Computed values

Q: What does optB86b-vdW give for 4-layer GaS with AbbA BccB CbbC BccB stacking (stacking written from the bottom layer up, anion sites capitalized) (remark: not checked against measurements)?
A: The VB edge position relative to E_vac on the upper side is -5.910 eV and the CB edge position vs. top vacuum level is -4.106 eV.

Q: What does harmonic transition-state theory on rev-vdW-DF2 give for the reaction ScCp3* → Sc(cyclo[CCHCHCHCH])Cp2* + H* on Al/Sc-terminated Al3Sc(111) precovered with 6.9 H per nm² (2.03 nm² cell) (remark: this method missed its lab check on clean surfaces' barriers; the surface itself rearranges; the search may have missed a lower arrangement of the layer; any barrier to entering the layer is left out; only an estimate, as no saddle converged; may be too fast, as any rise to the separated fragments isn't counted)?
A: The log10 of the probability of reaction per impinging gas molecule at 300 °C, provided the layer does not block it is -1.0.

Q: What does DD-PBE0 give for an O vacancy holding one H in amorphous In-Sn oxide (In:Sn = 1:1) (5 sampled sites that can trap electrons, Fermi level at the conduction band minimum) (remark: a learned potential made the glass; not checked against measurements)?
A: The percentage of sites with q = +1 as the lowest-energy charge state is 100 %.

Task: estimate the HSE06 on r2SCAN geometries result for an O atom (bonded to 1 In and 2 Ga at 1.84 to 2.05 Å) in non-crystalline In-Ga oxide of metal composition In:Ga = 1:5 (melt-quench model no. 5, without defects) (remark: such values missed their lab check; a learned potential made the glass).
Answer: C_Q(¹⁷O) 5.69 MHz

Q: What does DFT-r2SCAN give for nitrogen replacing silicon at the carbon-core 90° Shockley partial basal dislocation in SiC in P6_3mc (4H polytype, Burgers vector 1/3⟨1-100⟩, line along ⟨11-20⟩, glide plane (0001), core structure: glide set, with the single-period reconstruction, one defect per 12.3 Å of line)?
A: The nearest-neighbour distance of N in the bulk, charge state +1 is 1.67 angstrom and the q_Löwdin(N), bulk, defect charge +1 is 0.05 e.

Task: estimate the rev-vdW-DF2 result for the AlHCl* → AlCl* + H* step on a θ-CuAl2(101) slab with mixed Al/Cu termination.
Answer: Al-H separation at the saddle point for the dissociating bond 2.15 angstrom, ν_imag of the transition state (magnitude, slab frozen) 613 cm^-1, Bader charge on the adsorbate in the transition state (net) -0.34 e and ZPVE correction to the forward barrier height -0.06 eV

Task: estimate the DD-PBE0 on HSE06 geometries result for substitutional N on the O site next to substitutional Zr on the La site (NO–ZrLa) in hexagonal La2O3 (charge +1, spin 1/2, on the O site with 6 La at a mean 2.73 Å, about C1 symmetry, nucleus: La with 7 O at 2.35 to 2.79 Å, 4.85 Å from the atom with the most spin) (remark: this charge is never the stable one; the isotropic part lacks core polarization).
Answer: isotropic HFCC for lanthanum-139 9.82 MHz and anisotropic ¹³⁹La hyperfine coupling constant b (A∥ = a + 2b) 1.48 MHz

Q: What does r2SCAN ΔSCF on r2SCAN+rVV10 geometries give for a Si atom (bonded to 2 N and 2 C) of intact adsorbed SiMe2(NMe2)2 on TiO2(001) (anatase, hydroxylated, terminal OH at 4.7 nm⁻²) (areal coverage of 0.78 per square nanometer) (remark: not checked against measurements; the real surface's full reconstruction is left out; at best metastable, as a reacted form is lower)?
A: The ΔEb(Si 2p3/2) vs. gas-phase (CH3)2Si[N(CH3)2]2 (Si bonded to 2 N and 2 C) is 0.19 eV, the initial-state part of the Si 2p3/2 shift (relative to Si bonded to 2 N and 2 C in gaseous SiMe2(NMe2)2) is 1.27 eV and the final-state (screening) part of the Si 2p3/2 shift (relative to Si bonded to 2 N and 2 C in gaseous SiMe2(NMe2)2) is -1.08 eV.

Task: estimate the r2SCAN + one-dimensional multiphonon theory with HSE06 coupling result for substitutional Re on the Ti site (ReTi) in tetragonal TiSrO3 in I4/mcm (total spin moment of 1 μB in the +2 charge state and 2 μB in the +1 charge state) (remark: the carrier changes its orbital on the way; depends on the cell's size; may include a distortion of the host itself; from an extrapolated curve; such values missed their lab check badly, and real capture can be far faster).
Answer: direct MPE electron capture cross section at 300 K (initial charge +2) 8.3e-15 cm² and direct multiphonon hole capture cross-section at 300 K, charge state +1 1.8e-19 cm²

Task: estimate the PBEsol on HSE06 geometries result for Ta on Sn's site next to Zn on Sn's site in rutile SnO2 in P42/mnm (charge 0, spin 1/2, about Cs symmetry, nucleus: Sn with 6 O at 2.00 to 2.17 Å, 2.17 Å from the atom with the most spin).
Answer: N↑ − N↓ in the atom's Voronoi cell -0.006 electrons

Task: estimate the HSE06 on r2SCAN geometries result for a Ga atom (bonded to 4 O; 3.24 Å from the defect) at interstitial H (charge +1; as a hydroxyl; nearest metals In at 2.5 Å, Zn at 2.5 Å, Zn at 2.8 Å, In at 2.9 Å and In at 3.0 Å) in amorphous In-Ga-Zn oxide (In:Ga:Zn = 3:2:1) (remark: such values missed their lab check; a learned potential made the glass).
Answer: ⁷¹Ga C_Q 13.7 MHz

Q: What does r2SCAN+rVV10 give for the etch step (*O)Si(OH)3 + H2O(g) → *OH + Si(OH)4(g) (H2O breaking the last Si-O back bond, with a neighbouring group of the surface as the proton's relay; once the site has reacted with 2 H2O) on amorphous Si2N2O with NH2, OH and NH surface densities of 1.7, 3.4 and 3.4 nm⁻², respectively (at the silicon atom originally bound to oxygen at 1.62, 1.63, 1.63 and 1.68 Å, with the 1.68 Å bond being cleaved, 1.18 nm² slab model) (remark: this method missed its lab check on barriers; a barrierless path may exist; a higher saddle may lie on the way; its edge-sharing tetrahedra may be unusually reactive; one patch of a glass that a learned potential made; one site of one small amorphous model; the saddle covers only a later part of the step; the surface is metastable, as it has a lower form)?
A: The activation energy from the adsorbed state is 0.77 eV and the energy of the transition state with respect to the infinitely separated reactants is 0.07 eV.